Calculated properties

At the r2SCAN+rVV10 level, a single gold adatom at the B-type step edge, with its triangular microfacet, on silver (111) (remark: this method missed its lab check on barriers) shows a diffusion barrier for hops on the terrace above the step of 0.071 eV, an E_a for hopping along the step foot of 0.422 eV, an E_hop for descent over the step (from the upper edge) of 0.396 eV, an ES barrier for descent by hopping, E_saddle(step) − E_saddle(terrace) of 0.290 eV, a step-down diffusion barrier via atomic exchange, relative to the upper-edge site of 0.126 eV and a Schwoebel barrier for exchange at the step edge (descent saddle less terrace saddle) of 0.020 eV.
At the DFT-PBEsol level, a single rhodium adatom at the B-type step edge, with its triangular microfacet, on zinc (0001) (remark: the same calculation in r2SCAN+rVV10 missed its lab check on barriers; probably depends on the cell's size) shows a diffusion barrier for hops on the terrace above the step of 0.941 eV.